Computed values

Compound & Space group & Case & Theory & Remark & E$_{form}$ (E$_{F}$ at midgap) [eV] & Energetically most favorable charge state, Fermi level halfway between VBM and CBM [e] \\
\hline
wurtzite gallium mononitride & P6$_{3}$mc & Gd-on-Ga substitution (Gd$_\text{Ga}$), Δμ$_{i}$ = 0 for all elements, relative to the elemental phases & r2SCAN with HSE06 band edges & not converged with the cell's size; the guest's 4f shell is frozen; not checked against measurements & -0.55 & 0.00 \\